Calculations on a neutral vacant tellurium site (site 1 of 3) in rhombohedral Sn₄BiTe₅ (space group R3̄m) (30-atom host supercell, chemical potentials taken from the elemental phases) with SevenNet-0 (machine-learned potential) yield an E_form of 1.6 eV.